Simulation summary

| Compound | Space group | Theory | Refractive index at 589 nm (E ⊥ c) | n_c(589 nm) |
|---|---|---|---|---|
| Ba3Al2ThO8 | P-3m1 | r²SCAN shifted to the HSE06 gap | 1.86 | 1.92 |